Simulation summary

| compound | space group | method | remark | highest optical phonon frequency at Γ [cm⁻¹] |
|---|---|---|---|---|
| AlSc2In | Pmmm | r2SCAN meta-GGA | without LO-TO splitting | 268 |